Computed values

At the r2SCAN meta-GGA level, MnRhPd2 (space group P4/mmm, No. 123) shows a formation energy from the elements of -0.2 eV per atom. At the r²SCAN+rVV10 level, LiPaBr6 (space group C2/m) shows a formation energy from the elements of -1.6 eV per atom. At the r2SCAN meta-GGA level, Sc5Sn3P (space group P63/mcm, No. 193) shows a formation energy from the elements of -1.0 eV per atom. According to r²SCAN+rVV10, Rb2HgHfI6 (space group R-3) has a formation energy from the elements of -1.2 eV per atom.